1. bare (0001) face of ruthenium, reaction OctSH → C8H17S* + H* (by S-H scission; OctSH = 1-octanethiol), 1.57 nm² cell: RPBE//r2SCAN+rVV10 (remark: not checked against measurements) ΔE_rxn (separated reactants → adsorbed products, surface annealed) -1.37 eV
2. surface reaction CH3OH* + F* ⟶ CH3O* + HF* on the W(110) slab: optB88-vdW//rev-vdW-DF2 (remark: not checked against measurements) reaction energy E_rxn, non-interacting separate adsorbates 0.18 eV
3. TiSi2(131) surface step CH3(ad) → CH2(ad) + H(ad) (Strukturbericht C54, Si/Ti-terminated, cell edges a < b < c): rev-vdW-DF2 (remark: not checked against measurements) reaction energy E_rxn, non-interacting separate adsorbates 0.02 eV
4. TiN(111) capped with a complete F layer in place of the next N layer, reaction F* + aniline → NHPh* + HF, 0.93 nm² cell: r2SCAN+rVV10 (remark: not checked against measurements) reaction energy to the adsorbed products, relative to the separated reactants 0.92 eV, overall reaction energy, separated reactants to separated products 1.20 eV, by-product desorption energy 0.28 eV
5. otherwise clean GaN(10-10), with one Al atom in the nearest like top site that isn't bonded to the site, reaction CH3* + H* → CH4(g) (recombinative desorption) at two bonded surface atoms (Ga-CH3 and N-H), 1.32 nm² cell: HSE06-D3(BJ)//r2SCAN+rVV10 (remark: not checked against measurements) reaction energy including product desorption 1.75 eV, ΔE_rxn (adsorbed products, before desorption) 1.46 eV, product desorption energy 0.29 eV
6. SiHOC(CH3)(CHC(CH3)(O))_ad → acac_ad + SiH_ad on CoSi2(111) (Si termination), acac: acetylacetonate: r2SCAN+rVV10//rev-vdW-DF2 (remark: not checked against measurements) reaction energy E_rxn, non-interacting separate adsorbates 0.33 eV
7. a-SiO2 (4.1 OH/nm²), reaction [CHO2]* + Ru(EtCp)2 → EtCp* + [CHO2]Ru(EtCp) (Ru(EtCp)2 = bis(ethylcyclopentadienyl)ruthenium) at a full inhibitor layer of HCOOH (bound by HCOOH + OH* → CHO2* + H2O; 4.1 per nm²), 1.45 nm² cell: HSE06-D3(BJ)//r2SCAN+rVV10 (remark: not checked against measurements; one patch of a glass that a learned potential made; the slab has a lower form) reaction energy to the adsorbed products, relative to the separated reactants 1.62 eV, overall reaction energy, separated reactants to separated products 2.54 eV
8. the reaction PH* → H* + P* on Al-terminated θ-CuAl2(001): RPBE//rev-vdW-DF2 (remark: not checked against measurements) reaction energy E_rxn, non-interacting separate adsorbates -0.40 eV
9. the reaction CH2C(C)CH2* → CH2CC* + CH2* on N-terminated ε-TaN(10-11): rev-vdW-DF2 (remark: not checked against measurements) reaction energy E_rxn, non-interacting separate adsorbates -0.78 eV
10. the reaction RhH(PF3)3* → Rh(PF3)3* + H* on Si-terminated MnP-type RhSi(011) (axes b < a < c): rev-vdW-DF2 (remark: this method puts whole depositions too far uphill) reaction energy E_rxn, non-interacting separate adsorbates -0.32 eV
11. surface reaction CH3CH2C(O)CHCCHC* + O* ⟶ CH3CH2C(O)CHCCC* + OH* on the Ir(211) slab: RPBE//rev-vdW-DF2 (remark: not checked against measurements) reaction energy E_rxn, non-interacting separate adsorbates 0.29 eV
12. β-Si3N4(0001) surface terminated with 6.0 OH nm⁻² and 6.0 NH nm⁻², reaction O-H* + MoF6 → O-MoF5* + HF, 1.50 nm² cell: r2SCAN+rVV10 (remark: not checked against measurements; the slab has a lower form) reaction energy to the adsorbed products, relative to the separated reactants -0.45 eV, overall reaction energy, separated reactants to separated products -0.18 eV, by-product desorption energy 0.26 eV
13. otherwise clean (11-20)-oriented GaN surface, reaction CH3* → CH2* + H* (decomposition of an adsorbed fragment; the group's H moves to a surface N atom that is three or more bonds from its site, and its C atom bonds to a surface Ga atom that is two bonds from its site) at two bonded surface atoms (Ga-CH3 and N-H), 1.14 nm² cell: HSE06-D3(BJ)//r2SCAN+rVV10 (remark: not checked against measurements) reaction energy (ΔE_rxn) 1.60 eV, E_rxn to the product, at the best site located 0.47 eV
14. the reaction SiI4* → SiI3* + I* on Ni/Si-terminated NiSi(111): optB88-vdW//rev-vdW-DF2 (remark: not checked against measurements) reaction energy E_rxn, non-interacting separate adsorbates -1.87 eV
15. bond scission of adsorbed CHCHCHCHCC that gives CCHCHCHCC* and H* on copper (111): r2SCAN+rVV10//rev-vdW-DF2 (remark: not checked against measurements) reaction energy E_rxn, non-interacting separate adsorbates 0.08 eV
16. surface reaction Ru(CH3NC(CH3)NCH2)(ads) → Ru(ads) + CH3NC(CH3)NCH2(ads) on RuAl(100) (Al termination): RPBE//rev-vdW-DF2 (remark: this method puts whole depositions too far uphill) reaction energy E_rxn, non-interacting separate adsorbates -0.06 eV